Al$_{2}$InSb$_{3}$ in I$\bar{4}$m2, no. 119, neutral hydrogen interstitial (H$_\text{i}$), 30-atom cell; TPSS; net spin moment of the cell 1 μB; largest spin moment on one atom 0.183 μB
GaIn$_{3}$O$_{6}$ in R3, no. 146, neutral indium monovacancy (V$_\text{In}$) (site 1 of 3), 40-atom cell; PBE+D3; net spin moment of the cell 3 μB; largest spin moment on one atom 0.470 μB
HfO$_{8}$Si$_{2}$Zr in I$\bar{4}$m2, no. 119, neutral silicon monovacancy (V$_\text{Si}$) (site 2 of 2), 36-atom cell; PBEsol; net spin moment of the cell 4 μB; largest spin moment on one atom 0.697 μB
Ca$_{6}$HfO$_{8}$ in Fm$\bar{3}$m, no. 225, neutral calcium monovacancy (V$_\text{Ca}$), 30-atom cell; PBEsol; net spin moment of the cell 2.001 μB; largest spin moment on one atom 0.235 μB
MgSc$_{2}$Se$_{4}$ in I4$_{1}$/amd, no. 141, chlorine-on-selenium substitution (Cl$_\text{Se}$), 1 in 16; PBEsol (remark: doubtful); net spin moment of the cell 0.350 μB; largest spin moment on one atom 0.029 μB
SD-Li$_{2}$NO$_{2}$P, tin-on-phosphorus substitution (Sn$_\text{P}$), 1 in 6; PW91; net spin moment of the cell 1 μB; largest spin moment on one atom 0.207 μB
O$_{3}$W in P$\bar{4}$2$_{1}$m, no. 113, tantalum-on-tungsten substitution (Ta$_\text{W}$), 25% Ta; revTPSS (remark: doubtful: the moment doesn't fit the electron count, so bands are partly filled on this k-mesh); net spin moment of the cell 0.558 μB; largest spin moment on one atom 0.135 μB
Al$_{2}$GaInN$_{4}$ in P$\bar{4}$2m, no. 111, lead-on-gallium substitution (Pb$_\text{Ga}$), 1 in 4; r2SCAN; net spin moment of the cell 0.925 μB; largest spin moment on one atom 0.140 μB
AlInMgO$_{4}$ in R3m, no. 160, neutral magnesium monovacancy (V$_\text{Mg}$), 28-atom cell; PBEsol; net spin moment of the cell 2 μB; largest spin moment on one atom 0.330 μB
InAl2GaO6 in R3, neutral Al vacancy (site 2 of 2), 40-atom cell; PBE; net spin moment of the cell 3 μB; largest spin moment on one atom 0.376 μB
C$_{6}$Si$_{5}$Sn in P3m1, no. 156, neutral lithium interstitial (Li$_\text{i}$), 48-atom cell; mBJ (remark: doubtful); net spin moment of the cell 0.049 μB; largest spin moment on one atom 0.002 μB
Hf$_{3}$O$_{8}$Zr in P$\bar{4}$2m, no. 111, neutral hafnium monovacancy (V$_\text{Hf}$) (site 1 of 2), 24-atom cell; PBE; net spin moment of the cell 4 μB; largest spin moment on one atom 0.804 μB
As$_{4}$Ga$_{7}$PSb$_{2}$ in Cm, no. 8, neutral arsenic-on-gallium antisite defect (As$_\text{Ga}$) (site 5 of 7), 42-atom cell; LDA (remark: doubtful); net spin moment of the cell 0.291 μB; largest spin moment on one atom 0.059 μB
MoO$_{6}$W in Pm, no. 6, tantalum-on-tungsten substitution (Ta$_\text{W}$), 1 in 4; rVV10; net spin moment of the cell 1 μB; largest spin moment on one atom 0.499 μB
HfO$_{4}$Zr in Pc, no. 7, lanthanum-on-zirconium substitution (La$_\text{Zr}$), 1 in 4; LDA; net spin moment of the cell 1 μB; largest spin moment on one atom 0.446 μB
S$_{7}$SeZn$_{8}$ in P3m1, no. 156, lithium-on-zinc substitution (Li$_\text{Zn}$) (site 4 of 8), 12.5% Li; PW91 (remark: doubtful); net spin moment of the cell 0.132 μB; largest spin moment on one atom 0.071 μB
Ni$_{3}$O$_{8}$Zn$_{2}$ in P6$_{3}$mc, no. 186, neutral nickel-on-zinc antisite defect (Ni$_\text{Zn}$) (6-fold site), 26-atom cell; PBE; net spin moment of the cell 1.998 μB; largest spin moment on one atom 1.084 μB
CoIn$_{2}$Na$_{3}$O$_{6}$ in C2/m, no. 12, nitrogen-on-oxygen substitution (N$_\text{O}$) (6-fold site), 16.7% N; PBEsol+U; net spin moment of the cell 3 μB; largest spin moment on one atom 2.474 μB
Sr2MgWO6 in I4/m, neutral W-on-Mg antisite, 40-atom cell; r2SCAN (remark: doubtful); net spin moment of the cell 2 μB; largest spin moment on one atom 0.680 μB
Mg2Ti3O8 in P63mc, neutral Mg vacancy (6-fold site), 26-atom cell; PBEsol; net spin moment of the cell 2 μB; largest spin moment on one atom 0.185 μB
InN$_{5}$Sc$_{4}$ in R$\bar{3}$m, no. 166, neutral fluorine interstitial (F$_\text{i}$), 30-atom cell; PBE (remark: doubtful); net spin moment of the cell 0.321 μB; largest spin moment on one atom 0.072 μB
AlAs$_{4}$Ga$_{2}$In in R3m, no. 160, ruthenium-on-gallium substitution (Ru$_\text{Ga}$) (site 1 of 4), 1 in 12; r2SCAN; net spin moment of the cell 1 μB; largest spin moment on one atom 0.548 μB
rutile-type ZrO2 in P42/mnm, F substituting for O, under +1% of biaxial strain in the (001) plane, 25% F; LDA (remark: doubtful: the moment doesn't fit the electron count, so bands are partly filled on this k-mesh); net spin moment of the cell 0.826 μB; largest spin moment on one atom 0.590 μB
Br$_{5}$KSn$_{2}$ in I4/mcm, no. 140, neutral bromine monovacancy (V$_\text{Br}$) (4-fold site), 32-atom cell; TPSS; net spin moment of the cell 1 μB; largest spin moment on one atom 0.118 μB
CCsNS in Pnma, no. 62, aluminum-on-carbon substitution (Al$_\text{C}$), 1 in 8; PW91; net spin moment of the cell 1 μB; largest spin moment on one atom 0.805 μB
Cr$_{2}$MgO$_{4}$ in I4$_{1}$/amd, no. 141, neutral oxygen monovacancy (V$_\text{O}$), 28-atom cell; PBE+U; net spin moment of the cell 0.000 μB; largest spin moment on one atom 3.205 μB
AlAsInSb in Pmm2, no. 25, neutral aluminum monovacancy (V$_\text{Al}$), 32-atom cell; HSE06; net spin moment of the cell 1 μB; largest spin moment on one atom 0.140 μB
MgZnO2 in R-3m, Cu substituting for Zn, under +1% of biaxial strain in the (0001) plane ({111} on the underlying cubic axes), 1 in 7; PBE; net spin moment of the cell 0.998 μB; largest spin moment on one atom 0.590 μB
Al$_{3}$NO$_{3}$ in R$\bar{3}$m, no. 166, carbon-on-nitrogen substitution (C$_\text{N}$), 1 in 4; LDA; net spin moment of the cell 1 μB; largest spin moment on one atom 0.543 μB
GeO$_{8}$Sn$_{3}$ in P2/m, no. 10, bismuth-on-tin substitution (Bi$_\text{Sn}$) (site 2 of 2), 1 in 6; WC (remark: doubtful); net spin moment of the cell 0.120 μB; largest spin moment on one atom 0.025 μB
Al$_{2}$AsO$_{8}$P in I$\bar{4}$, no. 82, neutral aluminum monovacancy (V$_\text{Al}$), 24-atom cell; AM05; net spin moment of the cell 3 μB; largest spin moment on one atom 0.723 μB
S$_{7}$SeSn$_{2}$Zr$_{2}$ in P3m1, no. 156, antimony-on-tin substitution (Sb$_\text{Sn}$) (site 1 of 2), 25% Sb; PBE+D3(BJ) (remark: doubtful); net spin moment of the cell 0.225 μB; largest spin moment on one atom 0.049 μB